[r2SCAN+rVV10] Ge₂BiSc₃Te₈ in Pm, monoclinic, +0.5% uniaxial strain along [010]: mean atomic volume = 30.5 Å3/atom